DFT results

Ga7P3AsSb3 [Cm], neutral Ga vacancy (site 1 of 7), 42-atom cell; DFT-r2SCAN; average outward breathing displacement of the defect's nearest neighbours -0.336 Å; maximum change in position of a host atom 0.402 Å
Mn1 Ni9 Pt2, (0001)-oriented film, ~12 Å slab cut parallel to {111} of the cubic parent structure, with Co occupying the outermost Ni sites; DFT-r2SCAN; calculated E_gap 0.00 eV
Al1 Ga3 N2 P2 (11-20) [R3m, #160], thickness t = 8.8 Å; r2SCAN+SOC; electron affinity χ 4.47 eV
Ba1 Cu1 Ga4 Pt2 [R-3m, #166]; DFT-PBEsol; formation energy from the elements -0.53 eV atom⁻¹
Au1 Cu1 F5 [C2/c, #15]; DFT (LDA); maximum local spin moment 0.000 μB
ZrPdGe [P21/m]; optB88-vdW; electronic DOS in a window of about ±0.4 eV centered on the Fermi energy 0.375 states/eV per atom
As1 Ga2 In3 P4 [I-4m2, #119], Si_As, on 1 of 5 sublattice sites; DFT-HSE06 (remark: doubtful: the moment doesn't fit the electron count, so bands are partly filled on this k-mesh); calculated maximum gap around the Fermi energy 1.214 eV; calculated energy gap between occupied and unoccupied states 0.000 eV; total magnetic moment per cell 0.506 μB; maximum local spin moment 0.102 μB
S8 Ta1 V2 W1 [P3m1, #156], neutral W_V (site 2 of 2), pure-element reservoirs, 36-atom supercell; rev-vdW-DF2; formation enthalpy 0.32 eV
Fe1 Ge2 Nb1 Sc1 [C2/m, #12]; DFT-PBEsol; formation energy from the elements -0.57 eV atom⁻¹
O9 Pb2 Sr1 Ti3 [Pm, #6], neutral V_O (site 6 of 9), pure-element reservoirs, 30-atom supercell; MS-B86bl (remark: doubtful: it includes the strain energy of another functional's geometry); formation enthalpy 4.71 eV
Ag5Sn [C2/m], (010) surface, 8.8 Å film; r2SCAN+SOC (remark: doubtful); E_vac − EF 3.92 eV
Pt3 S4 Se4 V1 [Pm, #6]; r2SCAN+D3(BJ); maximum local spin moment 1.258 μB
S6 Ti1 Zr2, neutral V_Zr in a sheet, supercell of 27 atoms; DFT-HSE06; calculated maximum gap around the Fermi energy 1.858 eV; calculated energy gap between occupied and unoccupied states 1.858 eV
Pt3 Sr1 [R-3m, #166], neutral O_i, strontium-rich, 36 atoms/cell; DFT-PBEsol; formation enthalpy -0.53 eV
Cd1 Mg1 S3 Zn1 (010) [Imm2, #44], thickness t = 7.9 Å; DFT (LDA); electron affinity χ 4.25 eV
CuMoO4-III [P-1]; BEEF-vdW (remark: not the ground state; doubtful); calculated maximum gap around the Fermi energy 0.816 eV
In3N2P [Cmc21]; DFT-r2SCAN; lattice constant a 3.740 Å; length of lattice vector b 19.61 Å; c-axis lattice parameter 6.070 Å
AgCu4In [F-43m], neutral Cu-on-Ag antisite, 24-atom cell; rMS-RPBEl; electronic DOS in a window of about ±0.4 eV centered on the Fermi energy 0.353 states/eV per atom
Ba1 In6 Zn1 [P4/mmm, #123], neutral Ba_i, supercell of 32 atoms; DFT (LDA); electronic DOS in a window of about ±0.4 eV centered on the Fermi energy 0.361 states/eV per atom
Mo1 N2 Ta1 [P-3m1, #164]; r2SCAN-L; electronic DOS in a window of about ±0.2 eV centered on the Fermi energy 0.411 states/eV per atom; average Fermi velocity 5.914 10⁵ m/s
Ca1 O6 Y2 Zr1 [R3, #146], La_Y (site 2 of 2), on 1 of 8 sublattice sites; DFT-r2SCAN; calculated maximum gap around the Fermi energy 5.114 eV; calculated energy gap between occupied and unoccupied states 5.114 eV
HP2-silicon(IV) sulfide [P2_1/c, #14], Ir_Si (site 1 of 3), on 1 of 12 sublattice sites; DFT-r2SCAN; total magnetic moment per cell 1 μB; maximum local spin moment 0.408 μB
Hf1 Ni3 Zn2 [P-3m1, #164]; optPBE-vdW (remark: doubtful: it includes the strain energy of another functional's geometry); formation energy from the elements -0.34 eV atom⁻¹
Al1 Au1 Br3 Cl1 [P1, #1]; DFT (LDA); lowest optical-branch frequency at the BZ center (negative for an imaginary mode) 25.15 cm-1
Se1 Sr2 Te5 [Cmm2, #35]; AM05; conduction-band effective mass 0.20 m_e
Hf1 N5 Ti2 V2 (110) [I4/mmm, #139], thickness t = 6.3 Å; DFT-HSE06; electronic DOS in a window of about ±0.2 eV centered on the Fermi energy 0.312 states/eV per atom
NbWMo2Si8 [I4/mmm], neutral Si-on-Mo antisite, 24-atom cell; MS2; electronic DOS in a window of about ±0.4 eV centered on the Fermi energy 0.270 states/eV per atom
Y2Pt6P [R-3m]; HSE03; electronic DOS in a window of about ±0.2 eV centered on the Fermi energy 0.288 states/eV per atom
TiS2 [P63mc]; rVV10 (remark: doubtful: the gap is so narrow that the bands may be crossed or inverted); calculated smallest direct gap 0.406 eV
Fe5Co2Ni5 [C2/m]; BEEF-vdW; electronic DOS in a window of about ±0.4 eV centered on the Fermi energy 0.904 states/eV per atom; spin polarization near the Fermi level -56.51 %; maximum local spin moment 2.657 μB
Br2 Cl2 Mg1 Rb2 [I4/mmm, #139], neutral V_Mg, pure-element reservoirs, 35-atom supercell; SCAN+rVV10 (remark: doubtful: it includes the strain energy of another functional's geometry); formation enthalpy 7.70 eV
Hf1 O7 Si2 V1 [C2, #5], Se_O (site 1 of 4), on 1 of 21 sublattice sites; DFT-r2SCAN (remark: doubtful); substitution energy 5.68 eV